{"formula": "Si-terminated tetragonal MoSi2(112) with one Mo atom 3.1 Å below the surface replaced by Ga", "xc": "rev-vdW-DF2", "signed vertical distance of Ga above the clean slab's top atoms [angstrom]": -3.25, "displacement Δr of Ga from its nominal lattice site [angstrom]": 0.18, "closest gallium–silicon contact distance [angstrom]": 2.55, "closest gallium–molybdenum contact distance [angstrom]": 3.04, "Bader effective charge of Ga [e]": 0.12, "max. host atom displacement [angstrom]": 0.34}
{"formula": "Ga in place of one Si atom 2.6 Å below the Si-terminated MnP-type RhSi(011) surface", "case": "axes b < a < c", "xc": "rev-vdW-DF2", "signed vertical distance of Ga above the clean slab's top atoms [angstrom]": -2.48, "displacement Δr of Ga from its nominal lattice site [angstrom]": 0.09, "closest gallium–rhodium contact distance [angstrom]": 2.47, "closest gallium–silicon contact distance [angstrom]": 2.71, "Bader effective charge of Ga [e]": 0.58, "max. host atom displacement [angstrom]": 0.21}
{"formula": "Ga in place of one Ti atom 1.3 Å below the Al-terminated γ-TiAl(110) surface", "case": "indices of the four-atom cell", "xc": "rev-vdW-DF2", "signed vertical distance of Ga above the clean slab's top atoms [angstrom]": -0.90, "displacement Δr of Ga from its nominal lattice site [angstrom]": 0.41, "closest gallium–aluminum contact distance [angstrom]": 2.70, "closest gallium–titanium contact distance [angstrom]": 2.75, "Bader effective charge of Ga [e]": -0.95, "max. host atom displacement [angstrom]": 0.14}